Calculated properties

At the HSE06 at r2SCAN's lattice level, substitutional N on the O site complexed with substitutional Cu on the Zn site in zincite (ZnO) (charge state 0, Cs symmetry) shows a bond length r(N–Cu) in the defect centre of 1.811 Å.